Simulation summary

C$_{13}$H$_{10}$N$_4$O in P-1, #2 by r²SCAN + SOC → valence spin splitting 0.00 meV, valence spin splitting coefficient α 0.00 eV Å, conduction spin splitting 0.00 meV, conduction spin splitting coefficient α 0.00 eV Å